First-principles data

NaHfSe2 (space group P-3m1) by the RPA on formation and cohesion (on r2SCAN's orbitals) -> cohesive energy by the RPA 4.43 eV per atom, formation energy by the RPA -1.41 eV per atom
CaNi4In6 (space group I-42m) by the RPA on formation and cohesion (on r2SCAN's orbitals) -> cohesive energy by the RPA 3.31 eV per atom